DFT results

| formula | symmetry | case | functional | result |
|---|---|---|---|---|
| Cd<sub>4</sub>TeS<sub>3</sub> | P-43m | - | DD-RSH-CAM with spin-orbit coupling | calculated excess of the smallest direct bandgap over the fundamental bandgap at the DD-RSH-CAM level 0.00 eV |
| CuGeAsS | P3m1 | - | r2SCAN+rVV10 | V/N 19.8 A^3/atom |
| LiNbO3-type zinc metagermanate | - | - | HSE06 | calculated E<sub>g</sub> 3.71 eV |
| Rh<sub>5</sub>InAl<sub>4</sub> | P4/mmm | - | r2SCAN | width of the hyperbolic energy window 0.00 eV; CIELAB chroma 4; CIE L* 75; a* 0.00; yellowness (b*) 4; smallest principal value of ħω_p 4.57 eV |
| Al<sub>9</sub>Si<sub>2</sub>O<sub>16</sub>(BO<sub>3</sub>) | Cm | - | r2SCAN0 | magnetic moment 0.00 μ_B/atom |
| ScCo6Ge6 | P6/mmm | (11-20) surface | r2SCAN | work function Φ 4.22 eV |
| Ti<sub>2</sub>NbBi | P4<sub>2</sub>/mmc | (112) face | r2SCAN | work function Φ 3.64 eV |
| W<sub>2</sub>AlB<sub>2</sub> | P4/mbm | (100) face | r2SCAN | work function Φ 4.42 eV |